Computed values

[PBEsol] cubic Zr2AgS4 (space group Fd-3m, no. 227), chlorine-for-sulfur substitution (Cl_S), substituted fraction x = 1/32: substitution energy = 0.12 eV
[r2SCAN] fergusonite LuNbO4 (space group C2/c), Mn substituting for Nb, 1 in 4 (remark: doubtful: two programs disagree under PBEsol): substitution energy = 5.30 eV
[MS0] trigonal In5AlN4As2 (space group P3m1, no. 156), lead-for-indium substitution (Pb_In) (site 1 of 5), substituted fraction x = 1/15 (remark: doubtful: it includes the strain energy of another functional's geometry): substitution energy = 0.79 eV
[HSE06] A15 Mo3Al (space group Pm-3n, no. 223), lead-for-aluminum substitution (Pb_Al), substituted fraction x = 1/8 (remark: doubtful: it includes the strain energy of another functional's geometry): substitution energy = 2.76 eV